Computed values

r2SCAN gives TiRuB [P-62m] an E<sub>compound</sub> − E<sub>competing</sub> phases of 26 meV atom⁻¹. r2SCAN gives Nb<sub>3</sub>Re<sub>3</sub>Si<sub>2</sub>B [P-62m] an E<sub>compound</sub> − E<sub>competing</sub> phases of -42 meV atom⁻¹. r2SCAN+rVV10 gives SrHfSeS<sub>2</sub> [Pnma] an E<sub>compound</sub> − E<sub>competing</sub> phases of 0 meV atom⁻¹. r2SCAN predicts that Zr(SO<sub>4</sub>)<sub>2</sub> [P-3m1] has an E<sub>compound</sub> − E<sub>competing</sub> phases of 8 meV atom⁻¹. r2SCAN gives rhombohedral AlTiO3I [R-3, rhombohedral] an E<sub>compound</sub> − E<sub>competing</sub> phases of 109 meV atom⁻¹. r2SCAN+rVV10 gives RbF<sub>2</sub> [I4/mmm] an E<sub>compound</sub> − E<sub>competing</sub> phases of 39 meV atom⁻¹. r2SCAN+D4 gives GaSe [C2/m] an E<sub>compound</sub> − E<sub>competing</sub> phases of 32 meV atom⁻¹. r2SCAN gives NaAsF<sub>6</sub> [Cm] an E<sub>compound</sub> − E<sub>competing</sub> phases of 22 meV atom⁻¹. r2SCAN+rVV10 predicts that tetragonal LaOsPtSi2 [I-4m2, tetragonal] has an E<sub>compound</sub> − E<sub>competing</sub> phases of 23 meV atom⁻¹ and an electronic density of states at the Fermi level N(E<sub>F</sub>) of 0.32 per eV per atom. r2SCAN+rVV10 gives CeNF [P4/nmm] an E<sub>compound</sub> − E<sub>competing</sub> phases of -54 meV atom⁻¹. r2SCAN+rVV10 gives Ta<sub>2</sub>BS<sub>2</sub> [P-3m1] an E<sub>compound</sub> − E<sub>competing</sub> phases of 59 meV atom⁻¹ and an electronic density of states at the Fermi level N(E<sub>F</sub>) of 0.26 per eV per atom. r2SCAN+rVV10 gives RhTe<sub>2</sub> [Pnnm] an E<sub>compound</sub> − E<sub>competing</sub> phases of 50 meV atom⁻¹ and an electronic density of states at the Fermi level N(E<sub>F</sub>) of 0.75 per eV per atom.